DFT results

## zinc-blende Si0.5Ge0.5, V_Si defect, an ordered alloy, charge -2, spin 1, about C3v symmetry, nucleus: Ge with 4 Si at 2.40 to 2.42 Å, 4.12 Å from the atom with the most spin, mean of 6 alike
HSE results
remark: the ground state is unsure; the isotropic part lacks core polarization
a_iso(⁷³Ge): -4.96 MHz
⁷³Ge axial hyperfine parameter b (defined by A∥ = a + 2b): -0.93 MHz

## gas-phase dissociative ionization e⁻ + GeF4(thf) → GeF3(thf) + F⁺ + 2 e⁻, thf: tetrahydrofuran
PBE0-D3(BJ)//ωB97X-D3(BJ) results
remark: not checked against measurements
thermochemical threshold Eth(0 K): 22.51 eV

## Pca21-phase HfO2 doped with 6.25% La and 6.25% Sc (cation-site basis) and containing 3.12% compensating O vacancies (O-site basis), relaxed lattice parameters and positions (zero stress), one Hf28La2Sc2O62 SQS, no configurational averaging
r²SCAN+rVV10 results
effective coordination number of La: 6.3
mean bond distance of La to its bonded neighbours: 2.395 Å
effective coordination number of Hf: 6.5
mean bond distance of Hf to its bonded neighbours: 2.124 Å
effective coordination number of Sc: 6.8
mean bond distance of Sc to its bonded neighbours: 2.165 Å

## Na2Si2O5 in the amorphous state, reaction Na-O + H2O → Na-OH + H-O of one molecule with one Na-O bond, single typical site, bond length 2.23 Å, first shell of target Na: 5 O, of leaving O: 1 Si and 3 Na, angles to the bond at O: 97°, 97°, 134°
r²SCAN on r²SCAN+rVV10 geometries results
remark: the same calculation in r2SCAN+rVV10 missed its lab check on reaction energies; a learned potential made the glass; other bonds change too; the search is unsure in glasses with a metal; the attacked bond doesn't fully break
E(product) − E(empty glass) − E(free molecule): 0.58 eV

## splitting of RhH(PF3)* into co-products RhH* and PF3* on the (111) face of rhodium
rev-vdW-DF2 results
length of the breaking Rh-F bond in the transition state: 2.64 Å
TS imaginary mode frequency with a frozen slab (absolute value): 95 cm-1
total net Bader charge of the adsorbed species in the TS geometry: 0.03 e
zero-point energy contribution to the forward activation barrier: -0.06 eV

## the gas-phase dissociative electron attachment e⁻ + Ta(NEt2) → Ta⁻ + NEt2
CCSD(T)//ωB97X-D3(BJ) results
remark: not checked against measurements; an atom's spin-orbit lowering may be too small
thermochemical threshold Eth(0 K): 3.55 eV

## bare W(110), HfCl4 adsorbed on a full inhibitor layer of dichlorodimethylsilane (bound by SiMe2Cl2 → SiC2H6* + 2 Cl*; 2.0 per nm²), 1.48 nm² cell, gas at 10 Pa
transition-state theory on rev-vdW-DF2//r²SCAN+rVV10 results
remark: not checked against measurements; the inhibitors move aside, over an unknown barrier; with estimated vibrations
log10 of the equilibrium fractional coverage by the intact molecule at 250 °C, ignoring reactions: -5.7

## the gas-phase dissociative electron attachment e⁻ + InMe2(NMe3) → InMe2⁻ + NMe3
B2GP-PLYP-D3(BJ)//ωB97X-D3(BJ) results
remark: not checked against measurements
thermochemical threshold Eth(0 K): -0.52 eV